Simulation summary

Within PBEsol, the band of the antisymmetric deformation of CH3 bonded to C (6 modes per cell) at the reacting site before the step O-SiH2(NHtBu)* + H2O → O-SiH2(OH)* + tBuNH2 (earlier: SiH2(NHtBu)2 binds at O-H and loses NHtBu as tBuNH2) on amorphous InGaZnO4 with 6.9 OH per nm² (1.2 nm² cell) (remark: such values missed their lab check in r2SCAN+rVV10; one small patch, and a learned potential made the glass) is found to have a harmonic wavenumber (intensity-weighted mean) of 1423 cm-1.